First-principles data

| Formula | Space group | Functional | Result |
|---|---|---|---|
| Y5Sc4 | P63/mcm | r2SCAN meta-GGA | volume 29.1 Å³ per atom |
| D0a MoNi₃ | - | r2SCAN meta-GGA | interband ε2 (0.5 eV) 34; interband ε2 (0.75 eV) 36; interband ε2 (1 eV) 53; interband ε2 (1.25 eV) 48; interband ε2 (1.5 eV) 50; interband ε2 (2 eV) 46 |
| YS₂Br₂ | P1̄ | r²SCAN+rVV10 | electron mass within layers 6.6 m_e; electron density of states mass 12 m_e; effective density of conduction states at 300 K 9.9e+20 per cm³; distance to the next conduction band 1.77 eV; hole mass 25 m_e; hole mass within layers 31 m_e |
| Sr₂Pt₄Ge₃P | P4̄m2 | r2SCAN meta-GGA | electrons per atom (filled shells, Pt 5d) 9.0; band centre from the Fermi level (filled shells, Pt 5d) -3.85 eV; electrons per atom (filled shells, Ge 4s) 1.6; band centre from the Fermi level (filled shells, Ge 4s) -9.07 eV; electrons per atom (filled shells, Ge 4p) 3.0; band centre from the Fermi level (filled shells, Ge 4p) -3.76 eV |